Crystal; Symmetry; System; Theory; Remark; Result
(11-20) CuPt-ordered InAs0.5Sb0.5 surface; R3m; thickness t = 6.8 Å; HSE06 hybrid DFT; -; ionization potential 5.1 eV
BiSbSeTe2; C2/m; free-standing 2D crystal, 1L; PBE+D3; -; mean electron effective mass 0.10 electron masses
LaIr2As2; Cmme; -; DFT (PBE); -; density of states within about 0.4 eV of the Fermi level 0.540 states/eV per atom
ordered Cd0.5Hg0.5S; P3m1; P at the S position (next to 1 Cd and 3 Hg), substituted fraction x = 1/18; PW91; doubtful; "net spin moment of the cell 0.449 μB; largest spin moment on one atom 0.047 μB"
ordered In0.5Ga0.5S0.75Se0.25; Pm; Pb at the In position (next to 1 Ga, 2 S and 1 Se), substituted fraction x = 1/8; DFT-LDA; doubtful: it includes the strain energy of another functional's geometry; substitution energy 1.1 eV
Sb4P3I3; -; sheet; DFT (PBEsol); doubtful; ionization potential 5.1 eV
MgTe3Zn2; P3m1; -; DFT (PBEsol); -; "lattice constant a 4.366 Å; lattice constant c 10.80 Å"
AlGa4As5; I-4; -; r2SCAN meta-GGA; -; "lattice constant a 8.963 Å; lattice constant c 5.670 Å"